Simulation summary

With HSE06, we obtain for the (100) surface of Ge2Si (Pmn21) (8.0 Å film, hydrogen-capped) an ionization potential (IP) of 5.00 eV.